Relaxed structures from a DFT study of I on Se's site in MgZn3Se4 (P-43m)

They can include metastable forms and reference structures, such as a clean host or a free molecule. Learned potentials proposed many of the starting structures, and made any amorphous part.

A periodic cell (IMg6Se23Zn18, charge +1), relaxed in r2SCAN:
48
Lattice="-5.7376 -5.7376 5.7376 -5.7376 5.7376 5.7376 -5.7376 0 -11.4751" pbc="T T T"
Se -7.239 1.444 -7.185
Zn -8.421 -2.684 -5.943
Mg -5.714 0.026 -5.723
Zn -8.63 2.855 -5.725
I -10.009 -4.265 -4.271
Se -7.182 -1.453 -4.263
Se -10.001 1.461 -4.269
Zn -8.598 0.015 -2.874
Zn -2.872 -0.018 -2.882
Zn -5.713 2.846 -2.854
Zn -11.452 2.859 -2.895
Zn -11.674 -2.68 -2.686
Se -7.188 -4.253 -1.456
Se -4.269 -1.469 -1.47
Se -9.991 -1.448 -1.451
Se -12.91 1.446 -1.503
Se -7.207 1.472 -1.474
Se -10.022 4.233 -1.43
Zn -8.607 -2.876 0.023
Mg -11.447 0.029 0.025
Mg -5.743 -0.002 -0.017
Zn -8.587 2.845 0.027
Se -12.9 -1.506 1.443
Se -4.28 1.471 1.445
Se -9.992 -4.269 1.476
Se -7.205 -1.461 1.456
Se -9.985 1.465 1.49
Se -7.196 4.268 1.467
Zn -5.747 -2.869 2.841
Zn -2.89 0.018 2.825
Zn -8.596 -0.017 2.877
Zn -5.741 2.849 2.852
Zn -11.445 2.86 2.863
Zn -14.145 -0.213 3.058
Se -7.233 -4.241 4.239
Se -4.293 -1.432 4.233
Se -4.25 4.248 4.243
Se -10.014 -1.459 4.27
Se -7.209 1.473 4.261
Mg -5.898 5.591 5.571
Zn -8.636 -2.872 5.727
Mg -5.742 0.028 5.73
Zn -8.617 2.855 5.726
Mg -11.465 0.001 5.75
Se -7.238 -1.434 7.176
Se -10.015 1.482 7.203
Se -7.225 4.247 7.22
Zn -8.634 0.02 8.584

A periodic cell (IMg6Se23Zn18, charge -1), relaxed in r2SCAN with forces of up to 0.15 eV/Å left:
48
Lattice="-5.7376 -5.7376 5.7376 -5.7376 5.7376 5.7376 -5.7376 0 -11.4751" pbc="T T T"
Se -7.266 1.399 -7.198
Zn -8.462 -2.513 -5.865
Mg -5.728 0.031 -5.759
Zn -8.672 2.824 -5.756
I -9.983 -4.212 -4.223
Se -7.139 -1.387 -4.192
Se -10.05 1.444 -4.235
Zn -2.868 -0.069 -2.923
Zn -5.733 2.846 -2.919
Zn -11.451 2.958 -2.906
Zn -8.615 0.023 -2.807
Zn -13.972 -0.273 -2.564
Zn -12.323 -1.979 -2.042
Se -4.249 -1.514 -1.483
Se -7.177 1.485 -1.47
Se -9.977 4.283 -1.452
Se -9.84 -1.509 -1.425
Se -12.911 1.723 -1.433
Mg -11.598 -0.091 -0.205
Zn -8.504 -2.882 0.021
Mg -5.732 -0.033 -0.038
Zn -8.636 2.806 -0.002
Se -9.969 -4.279 1.444
Se -1.494 -1.459 1.422
Se -10.068 1.381 1.379
Se -4.282 1.469 1.395
Se -7.215 4.239 1.398
Se -12.956 -1.526 1.456
Se -7.129 -1.493 1.49
Zn -5.644 -2.953 2.812
Zn -8.621 -0.021 2.799
Zn -2.895 0.008 2.812
Zn -11.417 2.818 2.828
Zn -5.782 2.832 2.807
Zn -14.126 -0.146 3.023
Se -7.213 -4.312 4.154
Se -10.034 -1.473 4.182
Se -4.331 -1.396 4.212
Se -7.251 1.459 4.205
Se -12.819 1.439 4.312
Se -4.377 4.187 4.257
Zn -8.634 -2.907 5.586
Mg -5.826 5.68 5.627
Mg -5.799 0.028 5.716
Mg -11.347 -0.016 5.804
Zn -8.626 2.791 5.757
Se -7.218 -1.575 6.944
Se -9.848 1.352 7.316

A periodic cell (IMg6Se23Zn18, atomic moments summing to 0.5 μB), relaxed in r2SCAN:
48
Lattice="-5.7376 -5.7376 5.7376 -5.7376 5.7376 5.7376 -5.7376 0 -11.4751" pbc="T T T"
Se -7.242 1.485 -7.192
Zn -7.876 -2.129 -6.445
Mg -5.835 -0.093 -5.751
Mg -11.464 0.011 -5.735
Zn -8.624 2.864 -5.722
I -9.957 -4.222 -4.289
Se -4.318 1.405 -4.302
Se -9.997 1.464 -4.258
Se -7.208 -1.472 -4.11
Zn -2.909 -0.023 -2.881
Zn -5.723 2.814 -2.871
Zn -11.473 2.854 -2.856
Zn -8.618 0.02 -2.817
Zn -11.653 -2.696 -2.713
Se -12.923 1.381 -1.521
Se -7.194 -4.287 -1.417
Se -10.018 -1.458 -1.422
Se -4.261 -1.471 -1.43
Se -7.202 1.475 -1.435
Se -9.988 4.224 -1.43
Zn -8.653 -2.915 0.022
Mg -11.481 0.019 0.037
Mg -5.752 -0.016 0.019
Zn -8.591 2.85 0.043
Se -12.918 -1.508 1.472
Se -7.255 -1.484 1.451
Se -10.011 1.469 1.504
Se -4.274 1.472 1.455
Se -7.21 4.26 1.496
Zn -5.777 -2.881 2.827
Zn -8.609 -0.011 2.881
Zn -2.883 -0.01 2.865
Zn -5.744 2.844 2.868
Zn -11.451 2.856 2.928
Zn -14.191 -0.173 3.035
Se -7.243 -4.274 4.233
Se -4.361 -1.446 4.2
Se -10.022 -1.481 4.252
Se -7.213 1.462 4.277
Se -4.273 4.244 4.257
Mg -5.845 5.644 5.635
Zn -8.636 -2.888 5.709
Zn -8.606 2.855 5.746
Mg -11.469 -0.036 5.762
Se -7.245 -1.462 7.158
Se -10.022 1.462 7.201
Se -7.212 4.247 7.206
Zn -8.637 -0.019 8.58

A periodic cell (IMg12Se47Zn36, charge +1), relaxed in r2SCAN:
96
Lattice="5.7376 11.4751 5.7376 5.7376 5.7376 -11.4751 -5.7376 11.4751 -5.7376" pbc="T T T"
Se 1.453 15.706 -12.906
Zn 2.887 14.315 -11.447
Mg 0.005 17.216 -11.449
Zn 2.859 20.067 -11.442
Se 4.231 10.038 -10.024
Se 1.463 12.935 -10.015
Se -1.472 15.738 -10.013
Se 4.272 15.739 -10.009
Se 1.465 18.677 -9.993
Se 4.264 21.479 -10.01
Zn 2.841 11.496 -8.593
Zn 5.731 14.342 -8.6
Zn 0.023 14.356 -8.639
Zn 2.871 17.201 -8.608
Zn 5.725 20.075 -8.609
Zn 2.861 22.938 -8.608
Zn 5.735 25.789 -8.61
Zn 5.523 8.809 -8.403
Se 4.233 7.19 -7.171
Se 1.464 10 -7.213
Se 7.218 10.026 -7.184
Se -1.433 12.926 -7.247
Se 4.272 12.936 -7.208
Se 1.469 15.737 -7.212
Se 7.208 15.742 -7.21
Se 4.269 18.671 -7.214
Se 1.467 21.474 -7.21
Se 7.2 21.479 -7.215
Se 4.262 24.414 -7.21
Zn -2.663 14.546 -5.956
Mg 0.03 17.232 -5.751
Zn 2.875 20.075 -5.755
Zn 2.839 8.619 -5.715
Mg 0.029 11.479 -5.737
Mg 5.728 11.494 -5.709
Zn 2.877 14.342 -5.749
Zn 8.585 14.325 -5.738
Mg 5.731 17.202 -5.744
Zn 8.573 20.076 -5.741
Mg 5.731 22.943 -5.747
Se 1.462 7.197 -4.276
Se -1.428 9.968 -4.288
Se 4.265 10 -4.269
I -4.267 12.941 -4.271
Se 1.485 12.939 -4.275
Se 7.201 12.945 -4.255
Se 4.267 15.736 -4.273
Se -1.444 15.764 -4.261
Se 1.483 18.684 -4.276
Se 7.198 18.676 -4.273
Se 4.268 21.474 -4.277
Se 9.986 15.72 -4.248
Zn 2.885 5.761 -2.899
Zn 0.027 8.575 -2.854
Zn 5.729 8.605 -2.863
Zn 2.869 11.463 -2.867
Zn 0.035 14.329 -2.881
Zn 5.721 14.338 -2.864
Zn 2.868 17.201 -2.88
Zn 8.578 17.206 -2.874
Zn -0.001 20.062 -2.891
Zn 5.732 20.077 -2.876
Zn 2.864 22.942 -2.902
Zn -2.663 11.248 -2.668
Se 1.454 4.302 -1.51
Se -1.472 7.2 -1.473
Se 4.269 7.2 -1.467
Se 1.467 10.001 -1.47
Se -1.448 12.948 -1.451
Se 4.262 12.933 -1.469
Se 1.467 15.741 -1.476
Se 7.201 15.737 -1.472
Se -1.468 18.68 -1.469
Se 4.265 18.677 -1.478
Se 1.49 21.458 -1.492
Mg 0.005 5.759 0.002
Zn 2.876 8.608 -0.007
Mg 0.024 11.464 0.022
Mg 5.734 11.465 -0.009
Zn 2.867 14.337 -0.013
Zn 8.601 14.34 -0.007
Mg -0.002 17.205 -0.004
Mg 5.73 17.206 -0.01
Zn 2.865 20.052 -0.004
Se 1.465 7.218 1.462
Se 4.268 10.006 1.469
Se 7.204 12.938 1.458
Se 1.468 12.954 1.467
Se 4.262 15.741 1.46
Se 1.467 18.674 1.466
Zn 2.851 11.473 2.85
Zn 5.735 14.339 2.834
Zn 2.858 5.765 2.854
Zn 2.866 17.201 2.864
Se 4.249 12.969 4.247
Mg 5.585 11.324 5.583

A periodic cell (IMg6Se23Zn18, charge +1), relaxed in HSE06:
48
Lattice="-5.7376 -5.7376 5.7376 -5.7376 5.7376 5.7376 -5.7376 0 -11.4751" pbc="T T T"
Se -7.232 1.445 -7.185
Zn -8.418 -2.675 -5.946
Mg -5.714 0.023 -5.724
Zn -8.628 2.857 -5.724
I -10.012 -4.277 -4.281
Se -7.18 -1.451 -4.262
Se -10.008 1.457 -4.276
Zn -8.602 0.015 -2.873
Zn -2.873 -0.014 -2.883
Zn -5.711 2.845 -2.858
Zn -11.452 2.858 -2.895
Zn -11.677 -2.675 -2.686
Se -7.184 -4.259 -1.452
Se -4.269 -1.463 -1.469
Se -12.91 1.445 -1.494
Se -7.202 1.465 -1.471
Se -9.996 -1.448 -1.449
Se -10.023 4.236 -1.432
Zn -8.606 -2.874 0.022
Mg -11.449 0.025 0.026
Mg -5.743 -0.007 -0.014
Zn -8.587 2.843 0.026
Se -12.904 -1.499 1.444
Se -4.283 1.47 1.44
Se -9.996 -4.273 1.467
Se -7.207 -1.457 1.457
Se -9.992 1.461 1.484
Se -7.198 4.272 1.464
Zn -5.749 -2.866 2.84
Zn -2.891 0.022 2.824
Zn -5.742 2.853 2.849
Zn -8.595 -0.011 2.88
Zn -11.443 2.861 2.865
Zn -14.144 -0.213 3.062
Se -7.226 -4.247 4.246
Se -4.293 -1.433 4.235
Se -4.251 4.25 4.247
Se -10.015 -1.459 4.268
Se -7.199 1.471 4.269
Mg -5.892 5.591 5.578
Zn -8.635 -2.87 5.725
Mg -5.741 0.019 5.732
Zn -8.618 2.857 5.724
Mg -11.463 -0.003 5.752
Se -7.237 -1.435 7.18
Se -10.019 1.481 7.2
Se -7.222 4.25 7.218
Zn -8.638 0.024 8.585

A periodic cell (IMg6Se23Zn18, net moment 1 μB), relaxed in HSE06:
48
Lattice="-5.7376 -5.7376 5.7376 -5.7376 5.7376 5.7376 -5.7376 0 -11.4751" pbc="T T T"
Se -7.236 1.48 -7.189
Zn -7.885 -2.137 -6.444
Mg -5.838 -0.095 -5.75
Mg -11.464 0.018 -5.734
Zn -8.628 2.865 -5.722
I -9.954 -4.217 -4.298
Se -4.322 1.403 -4.305
Se -10.001 1.46 -4.263
Se -7.212 -1.473 -4.119
Zn -2.91 -0.02 -2.883
Zn -11.475 2.846 -2.853
Zn -5.725 2.813 -2.871
Zn -8.611 0.028 -2.822
Zn -11.649 -2.692 -2.72
Se -12.921 1.372 -1.51
Se -7.187 -4.283 -1.416
Se -4.261 -1.471 -1.423
Se -10.013 -1.449 -1.425
Se -7.197 1.472 -1.424
Se -9.997 4.228 -1.426
Zn -8.653 -2.911 0.022
Mg -11.474 0.018 0.039
Mg -5.751 -0.018 0.017
Zn -8.593 2.851 0.046
Se -7.246 -1.48 1.443
Se -4.28 1.461 1.449
Se -12.915 -1.501 1.466
Se -10.011 1.464 1.504
Se -7.202 4.261 1.496
Zn -5.778 -2.884 2.826
Zn -8.61 -0.018 2.879
Zn -2.887 -0.009 2.868
Zn -5.741 2.835 2.869
Zn -11.451 2.861 2.922
Zn -14.194 -0.167 3.033
Se -7.241 -4.277 4.238
Se -4.371 -1.442 4.208
Se -10.028 -1.482 4.26
Se -7.212 1.451 4.275
Se -4.283 4.252 4.263
Mg -5.844 5.653 5.642
Zn -8.638 -2.891 5.713
Zn -8.601 2.85 5.747
Mg -11.469 -0.037 5.762
Se -7.239 -1.452 7.146
Se -10.025 1.457 7.196
Se -7.207 4.252 7.208
Zn -8.638 -0.019 8.58

A periodic cell (IMg6Se23Zn18, charge -1), relaxed in HSE06 with forces of up to 0.13 eV/Å left:
48
Lattice="-5.7376 -5.7376 5.7376 -5.7376 5.7376 5.7376 -5.7376 0 -11.4751" pbc="T T T"
Se -7.257 1.384 -7.193
Zn -8.467 -2.51 -5.856
Mg -5.726 0.028 -5.755
Zn -8.671 2.814 -5.757
I -10.005 -4.196 -4.218
Se -7.133 -1.383 -4.188
Se -10.056 1.437 -4.24
Zn -2.863 -0.068 -2.922
Zn -5.732 2.844 -2.923
Zn -11.45 2.959 -2.916
Zn -8.613 0.03 -2.813
Zn -13.951 -0.283 -2.542
Zn -12.294 -2.017 -2.058
Se -4.255 -1.51 -1.484
Se -7.169 1.481 -1.467
Se -9.84 -1.508 -1.428
Se -12.903 1.73 -1.429
Se -9.983 4.288 -1.45
Mg -11.607 -0.095 -0.216
Zn -8.51 -2.882 0.029
Mg -5.733 -0.036 -0.04
Zn -8.635 2.805 -0.005
Se -9.973 -4.29 1.441
Se -12.957 -1.524 1.449
Se -1.497 -1.449 1.415
Se -10.072 1.368 1.365
Se -4.287 1.467 1.38
Se -7.206 4.244 1.39
Se -7.125 -1.488 1.486
Zn -5.64 -2.95 2.807
Zn -8.624 -0.023 2.801
Zn -2.901 0.018 2.808
Zn -11.413 2.809 2.824
Zn -5.779 2.829 2.805
Zn -14.136 -0.135 3.018
Se -7.206 -4.307 4.16
Se -10.046 -1.469 4.187
Se -4.342 -1.386 4.22
Se -7.255 1.461 4.209
Se -12.823 1.44 4.32
Se -4.375 4.191 4.262
Zn -8.632 -2.897 5.589
Mg -5.823 5.687 5.63
Mg -5.804 0.035 5.716
Mg -11.342 -0.009 5.808
Zn -8.642 2.787 5.765
Se -7.203 -1.571 6.947
Se -9.849 1.338 7.326

A periodic cell (IMg6Se23Zn18, charge +1), relaxed in DD-RSH-CAM:
48
Lattice="-5.7376 -5.7376 5.7376 -5.7376 5.7376 5.7376 -5.7376 0 -11.4751" pbc="T T T"
Se -7.229 1.435 -7.174
Zn -8.421 -2.682 -5.943
Mg -5.714 0.021 -5.723
Zn -8.63 2.857 -5.726
I -10.02 -4.274 -4.281
Se -7.176 -1.445 -4.27
Se -10.011 1.452 -4.28
Zn -8.598 0.018 -2.873
Zn -2.872 -0.014 -2.881
Zn -5.712 2.848 -2.854
Zn -11.452 2.861 -2.895
Zn -11.674 -2.678 -2.686
Se -4.275 -1.461 -1.463
Se -12.9 1.437 -1.492
Se -7.197 1.462 -1.463
Se -7.177 -4.262 -1.445
Se -9.998 -1.44 -1.444
Se -10.028 4.241 -1.424
Zn -8.607 -2.874 0.023
Mg -11.446 0.024 0.025
Mg -5.743 -0.007 -0.017
Zn -8.588 2.847 0.027
Se -12.894 -1.498 1.436
Se -4.29 1.462 1.435
Se -10.003 -4.278 1.466
Se -7.199 -1.453 1.45
Se -9.995 1.456 1.48
Se -7.19 4.276 1.461
Zn -5.747 -2.867 2.841
Zn -2.89 0.022 2.825
Zn -8.596 -0.013 2.877
Zn -11.445 2.862 2.863
Zn -5.741 2.851 2.852
Zn -14.145 -0.21 3.058
Se -7.223 -4.25 4.25
Se -4.3 -1.424 4.239
Se -10.02 -1.452 4.276
Se -7.199 1.464 4.272
Mg -5.898 5.586 5.571
Zn -8.636 -2.87 5.727
Mg -5.742 0.023 5.73
Zn -8.617 2.856 5.726
Mg -11.465 -0.004 5.75
Se -7.232 -1.426 7.17
Se -10.025 1.473 7.193
Se -7.219 4.255 7.214
Zn -8.634 0.023 8.584
Se -9.994 -1.482 9.987

A periodic cell (IMg6Se23Zn18, net moment 1 μB), relaxed in DD-RSH-CAM:
48
Lattice="-5.7376 -5.7376 5.7376 -5.7376 5.7376 5.7376 -5.7376 0 -11.4751" pbc="T T T"
Se -7.228 1.475 -7.185
Zn -7.897 -2.15 -6.436
Mg -5.837 -0.096 -5.75
Mg -11.466 0.02 -5.732
Zn -8.628 2.866 -5.723
I -9.938 -4.198 -4.322
Se -4.327 1.397 -4.312
Se -10.009 1.457 -4.268
Se -7.212 -1.473 -4.126
Zn -2.911 -0.018 -2.883
Zn -5.725 2.813 -2.872
Zn -8.614 0.03 -2.824
Zn -11.48 2.845 -2.846
Zn -11.642 -2.693 -2.725
Se -12.921 1.358 -1.494
Se -7.18 -4.287 -1.41
Se -4.268 -1.464 -1.418
Se -10.013 -1.443 -1.419
Se -7.192 1.465 -1.42
Se -10 4.234 -1.422
Zn -8.651 -2.911 0.023
Mg -11.472 0.014 0.041
Mg -5.751 -0.018 0.017
Zn -8.592 2.85 0.046
Se -7.24 -1.474 1.438
Se -4.283 1.452 1.445
Se -12.911 -1.494 1.461
Se -10.017 1.458 1.497
Se -7.195 4.267 1.492
Zn -5.778 -2.886 2.826
Zn -8.609 -0.016 2.879
Zn -2.888 -0.012 2.873
Zn -5.74 2.833 2.868
Zn -11.451 2.859 2.921
Zn -14.198 -0.156 3.026
Se -7.235 -4.283 4.244
Se -4.383 -1.442 4.223
Se -10.035 -1.475 4.265
Se -7.206 1.445 4.281
Se -4.29 4.258 4.269
Mg -5.841 5.656 5.643
Zn -8.639 -2.892 5.712
Zn -8.602 2.849 5.745
Mg -11.47 -0.036 5.762
Se -7.232 -1.449 7.138
Se -10.03 1.45 7.19
Se -7.201 4.257 7.2
Zn -8.638 -0.019 8.58

A periodic cell (IMg6Se23Zn18, charge -1), relaxed in DD-RSH-CAM with forces of up to 0.11 eV/Å left:
48
Lattice="-5.7376 -5.7376 5.7376 -5.7376 5.7376 5.7376 -5.7376 0 -11.4751" pbc="T T T"
Se -7.243 1.363 -7.192
Zn -8.477 -2.505 -5.846
Mg -5.723 0.022 -5.751
Zn -8.664 2.818 -5.77
Se -10.059 1.436 -4.254
I -10.027 -4.179 -4.203
Se -7.125 -1.377 -4.184
Zn -2.864 -0.068 -2.921
Zn -5.732 2.844 -2.922
Zn -11.449 2.962 -2.919
Zn -8.616 0.035 -2.817
Zn -13.953 -0.28 -2.543
Zn -12.273 -2.043 -2.073
Se -4.259 -1.507 -1.475
Se -7.164 1.475 -1.461
Se -9.841 -1.508 -1.426
Se -12.906 1.735 -1.424
Se -9.986 4.295 -1.446
Mg -11.612 -0.094 -0.222
Zn -8.509 -2.885 0.032
Mg -5.733 -0.038 -0.04
Zn -8.638 2.803 -0.004
Se -9.978 -4.296 1.438
Se -12.952 -1.517 1.443
Se -1.493 -1.445 1.406
Se -10.082 1.356 1.357
Se -4.292 1.461 1.374
Se -7.201 4.251 1.38
Se -7.117 -1.483 1.483
Zn -5.637 -2.955 2.807
Zn -8.625 -0.022 2.799
Zn -2.903 0.016 2.806
Zn -11.411 2.807 2.824
Zn -5.782 2.828 2.801
Zn -14.139 -0.124 3.015
Se -7.203 -4.31 4.165
Se -10.051 -1.462 4.195
Se -4.354 -1.381 4.223
Se -7.251 1.457 4.213
Se -12.813 1.437 4.33
Se -4.391 4.202 4.265
Zn -8.632 -2.898 5.592
Mg -5.826 5.692 5.633
Mg -5.804 0.038 5.715
Mg -11.339 -0.008 5.812
Zn -8.643 2.782 5.768
Se -7.189 -1.568 6.944
Se -9.845 1.321 7.33
